Calculated properties

Formula  Space group  Functional  m_spin(Ti) [μB]
pentatitanium trisilicide (Ti5Si3)  P6_3/mcm, #193  r2SCAN+D4  0.00